First-principles data

## Sr2ScO3Cl (P4/nmm)
r²SCAN+D3(BJ)-ATM results
average electron effective mass: 0.52 m₀

## Cu3InRh2O6 (#12)
DFT (LDA) results
average electron effective mass: 0.69 m₀

## CdY4Se7 (#8)
DFT-PBEsol results
average electron effective mass: 0.63 m₀

## BaBSe3 (P1)
AM05 results
average electron effective mass: 0.97 m₀

## K2Na2SeTe (P4mm)
SCAN results
average electron effective mass: 0.26 m₀

## Ca2AuP (#160)
optB88-vdW results
remark: doubtful: the gap is so narrow that the bands may be inverted
average electron effective mass: 0.49 m₀

## Fr2Cs2CuBr3 (#65)
vdW-DF2 results
average electron effective mass: 0.54 m₀

## Li2LuBiTe4 (#10)
DFT-PBEsol results
remark: doubtful
average electron effective mass: 0.23 m₀

## ordered LiMg0.5Zn0.5H3 (#146)
optB88-vdW results
average electron effective mass: 0.39 m₀

## In2GeI4 (#12)
DFT-PBEsol results
average electron effective mass: 0.18 m₀

## YTiNO2 (I212121)
mBEEF results
average electron effective mass: 0.84 m₀

## ordered KLiMg0.5Zn0.5Te2 (#8)
DFT (LDA) results
average electron effective mass: 0.16 m₀